First-principles data

When tetragonal In1 O1 Te2 Y1 [#129] (in the YInOSe$_{2}$ lattice) is calculated with OFR2, the mean density of states in a window of roughly ±0.2 eV centred on E$_{F}$ is 0.203 states/eV per atom.